Calculations on V_O near the a-ZrO₂/a-Al₂O₃ interface (site with 1 Al and 2 Zr neighbors in amorphous Al₂O₃, 0.1 Å away from interface 1) with HISS (remark: one site in one model; the glass itself may hold the carrier; the same calculation in HSE06 missed its lab check) yield a -1/-2 trap level above the valence band edge of amorphous ZrO₂ of 5.82 eV.